DFT results

We ran r²SCAN on the point defect Al_{In} in bixbyite indium oxide (Ia-3, no. 206) (charge 0, on the In site with 6 O at 2.18 Å, atom: In with 6 O at 2.17 to 2.20 Å, 5.1 Å from the defect) and found that its Bader charge of In (ground state) is 1.94 e and its change in the Bader charge of In (from the perfect crystal) is 0.00 e. When a surface In atom (bonded to 5 O, and to Cl of the adsorbate; 1.2 Å below the adsorbate-free surface's top heavy atom) beside intact adsorbed TaCl5 on amorphous InGaZnO4 with 6.9 OH per nm² (coverage 0.86 per nm²) is calculated with r2SCAN on r2SCAN+rVV10 geometries (remark: one small patch, and a learned potential made the glass; the surface is metastable, as it has a lower form; at best metastable, as a reacted form is lower; a bond of the surface opens), the Bader charge of In (ground state) is 1.94 e and the Bader charge of In (with the core hole, counting its charge) is 2.37 e. We ran r2SCAN on r2SCAN+rVV10 geometries on an In atom (in C2H6In; bonded to 2 C, and to 2 O of the surface) of reacted InMe3 (split into C2H6In (on O) and CH3 (on Zn)) on hydroxylated (0001) slab of wurtzite ZnO (bridging OH: 5.6 nm⁻²) (coverage = 0.92/nm2) (remark: the slab has an unscreened polarization field; other products may be lower) and found that its Bader charge of In (ground state) is 1.48 e, its Bader charge of In (with the core hole, counting its charge) is 1.88 e and its adsorbate's gain of Bader electrons with the core hole (which overstates the charge transfer) is 0.25. When an In atom (in CH3In; bonded to C, and to 2 Ru and 2 Al of the surface) of reacted InMe3 (split into CH3In (on Al and Ru) and 2 × CH3 (on Al and Ru)) on RuAl(110) (clean surface) (coverage = 1.00/nm2) is calculated with r2SCAN on r2SCAN+rVV10 geometries (remark: other products may be lower), the Bader charge of In (ground state) is 0.60 e, the Bader charge of In (with the core hole, counting its charge) is 0.54 e and the adsorbate's gain of Bader electrons with the core hole (which overstates the charge transfer) is 1.05. When one In atom on free-standing monolayer 1H-MoS2 with three empty S columns about one ring (where it lands) is calculated with r2SCAN+rVV10, the Bader charge of In is 0.38 e, the Hirshfeld moment of In is 0.02 μB, the net spin moment is 1 μB and the shortest In-Mo distance is 3.15 Å. When one In adatom on Stone-Wales-defective free-standing graphene (adsorbed state, relaxed) is calculated with r2SCAN+rVV10 (remark: the atom heals the defect), the Bader charge of In is 0.63 e and the shortest In-C distance is 2.66 Å. When In_Rh at the (111) intrinsic stacking fault in rhodium (Fm-3m, no. 225) is calculated with r²SCAN, the Bader charge of In (on the site nearest the fault plane) is 0.81 e, the distance from In to its nearest atom (on the site nearest the fault plane) is 2.732 Å, the Bader charge of In (far from the fault) is 0.81 e, the distance from In to its nearest atom (far from the fault) is 2.73 Å and the relaxation volume (far from the fault) is 5.4 Å³. When an In atom (bonded to H and 3 Cl) of intact adsorbed InCl3 on Si(100)-(2×1):H with H–Si–Si–H dimers (coverage = 0.85/nm2) is calculated with r2SCAN on r2SCAN+rVV10 geometries (remark: at best metastable, as a reacted form is lower), the Bader charge of In (ground state) is 1.57 e.